intermediate in the aqueous oxidation of the Si-Si bond of SiH(NH2)2-SiH3 (a cluster model of silicon-rich nitride) by peracetic acid, 3 further explicit waters, etchant at 1 mol/L, multistep oxidation; at this point: adduct | B3LYP-D4/C-PCM | internuclear distance of the scissile Si–Si bond to the leaving group 2.356 Å | d(Si–O) of the new bond 1.851 Å | ∠(new ligand–central atom–leaving group) 96 degrees
clean W(110) surface, band of the C-O stretch of CO bonded to Mo (the highest in wavenumber of 3 such; one mode per cell) at the reacting site after the step Mo(CO)6 → Mo(CO)5* + CO*, cell covering 1.1 square nanometres | PBEsol (remark: such values missed their lab check in r2SCAN+rVV10; the product may have lower forms) | harmonic vibrational frequency 2059 1/cm
the reaction Rh(C2H4)2(Cp)* → Rh(C2H4)(Cp)* + C2H4* on Rh(111) precovered with 7.6 CO per nm², 1.57 nm² cell | rev-vdW-DF2 | Rh-C separation at the saddle point for the dissociating bond 4.04 Å | magnitude of the imaginary frequency at the transition state in the rigid-slab approximation 92 1/cm | q_ads(TS), net Bader charge 0.57 e | E_ZPE(TS) − E_ZPE(IS) -0.02 eV
dissociation of adsorbed PH₃ into adsorbed PH₂ and H on the Al/Ru-terminated RuAl(110) surface | optB88-vdW//rev-vdW-DF2 (remark: the same calculation in rev-vdW-DF2 missed its lab check; the saddle is mainly another motion than the bond's breaking) | activation barrier relative to the adsorbed reactant 0.09 eV | ETS relative to the gas-phase reactant -1.59 eV
4H-SiC, substitutional vanadium impurity at the silicon site paired with a substitutional arsenic impurity at the silicon site, 4H polytype, charge +1, spin 1/2, on the hexagonal site of Si and the quasi-cubic site of Si, about Cs symmetry, nucleus: Si with 4 C at 1.87 to 1.90 Å, 3.04 Å from the atom with the most spin | HSE06 (remark: the isotropic part lacks core polarization) | ²⁹Si isotropic hf coupling (Axx + Ayy + Azz)/3 -39.3 MHz | b(²⁹Si) (A∥ = a + 2b) -2.53 MHz
surface reaction cyclo[CCH(O)CH₂CH₂CCHCH₂CH₂](ads) → cyclo[CCCH₂CH₂CCH(O)CH₂CH₂](ads) + H(ads) on Ir(100) | harmonic transition-state theory on r2SCAN+rVV10//rev-vdW-DF2 (remark: the same calculation in rev-vdW-DF2 missed its lab check on barriers) | 200 °C forward rate constant, log10(k/s⁻¹) 12.6 | 300 °C forward rate constant, log10(k/s⁻¹) 12.7 | 400 °C forward rate constant, log10(k/s⁻¹) 12.8 | log10(k_rev/s⁻¹) at 300 °C, per site at unit coverages 6.1
aqueous-phase scission of the indium–arsenic bond in In(OH)₂(H₂O)-AsH₂ (a molecular model for InAs) by HF, no extra explicit H2O, [etchant] = 1 M, pathway where the new group coordinates to the metal first | r2SCAN-D4/SMD//B3LYP-D4 (remark: this method missed its lab check; the change with temperature is unreliable; the metal has fewer neighbors than in many solids, so may react far more easily than its film; the metal may hold too few waters; ωB97M-V's barriers on metals are below measured ones) | log10 of the reaction rate per bond in 1/s from the Eyring equation at 80 °C with 1 M etchant -3.4
clean InN(11-20), reaction AlCl3(g) → AlCl2* + Cl* (dissociative adsorption; AlCl2 goes to the In atom and Cl to the N atom) at two bonded surface atoms (bare In and bare N), 1.40 nm² cell | transition-state theory on RPBE//r2SCAN+rVV10 (remark: r2SCAN+rVV10 missed its lab check on barriers; a lower path may exist) | log10 of the surface reaction rate constant in s⁻¹, starting from the adsorbed state, at 400 °C -9.2 | log10 of the surface reaction rate constant in s⁻¹, starting from the adsorbed state, at 550 °C -4.9 | log10 of the surface reaction rate constant in s⁻¹, starting from the adsorbed state, at 700 °C -1.9